We ran RPBE//rev-vdW-DF2 on the step from cyclo[C(CHC)CHCHCHCH]* and O* (initial state) to cyclo[C(CC)CHCHCHCH]* and OH* (final state) on the Mo(110) facet and found that its activation energy Ea (reference: reactants adsorbed separately) is 1.95 eV. We ran rev-vdW-DF2 on the CH3C(C)CHC* + O* → CH2C(C)CHC* + OH* step on the (0001) surface of Ru (remark: this method missed its lab check) and found that its activation energy Ea (reference: reactants adsorbed separately) is 1.48 eV.